Computed values

When Bi2HgO4 in C2/m is calculated with r2SCAN+rVV10, the magnetization M is 0.00 μB/atom. We ran r2SCAN, with independent particles on Nb₆SnBi in Pm3̄ and found that its imaginary part of the film's refractive index at 365 nm is 3.14 and its Re(ñ) of the film at 365 nm is 2.86. We ran r2SCAN meta-GGA on the (102) surface of Ir₃AlSi₃ in P4₁2₁2 (remark: perhaps lowered by a distortion) and found that its specific surface energy is 1.91 J m⁻². We ran r2SCAN meta-GGA on magnetite (Fe3O4) in Fd-3m and found that its calculated density is 5.28 g/cm³, its energy relative to competing phases is -31 meV/atom, its E_coh is 5.26 eV atom⁻¹ and its density of states at the Fermi energy is 0.45 per eV per atom. When it is measured, the density is 5.18 g/cm³ (298 K) and the cohesive energy is 4.97 eV per atom.